Task: estimate the DFT (LDA) result for InSbAl2As4 [Pm].
Answer: calculated band gap Eg 0.0 eV

Q: What does hybrid DFT (HSE06) give for orthorhombic ordered W0.25Mo0.75S2 [Pmm2]?
A: The calculated band gap Eg is 1.4 eV.

Task: estimate the DFT (r2SCAN) result for tetragonal Ta2Al3 [P4/m].
Answer: calculated band gap Eg 0.0 eV

Task: estimate the r2SCAN+D3(BJ) result for trigonal BaMg2Bi2 [P-3m1].
Answer: heat of formation -0.8 eV/atom